Calculated properties

1. NiO(OH) (Cm, No. 8): r2SCANh formation enthalpy -1.12 eV atom⁻¹ [experiment: NiO(OH) (phase not stated): formation enthalpy = -391.2 kJ/mol, or -1.014 eV/atom (298 K)]
2. Rb2InGe4As7 (Cm, No. 8): DFT (r2SCAN) formation enthalpy -0.27 eV atom⁻¹
3. thorium tantalum oxide ThTa2O7 (C2/m, No. 12): DFT (r2SCAN) formation enthalpy -3.45 eV atom⁻¹
4. potassium strontium bromide K2Sr3Br8 (C2/m, No. 12): DFT (r2SCAN) formation enthalpy -2.27 eV atom⁻¹